Calculated properties

interstitial H in amorphous In-Ga-Zn-O with an In:Ga:Zn atomic ratio of 1:3:6, N = 154 atoms, sample 7 by HSE06 (relaxed in HSE06) (remark: a learned potential made the glass; not checked against measurements; the RPA puts such levels lower in energy) => transition level below conduction band (+1/-1, between each charge's most stable site, counting only the hydride at -1) -0.34 eV, transition level below conduction band (+1/-1, between each charge's most stable site) -0.22 eV